First-principles data

LaC8 (P6/mmm), (10-11) surface, 9.5 Å film by HISS+SOC => calculated VBM–CBM gap 0.00 eV
Ca3Pd2Au (Cmmm), (0 1 0) slab, 7.4 Å thin film by DFT-PBEsol => calculated VBM–CBM gap 0.00 eV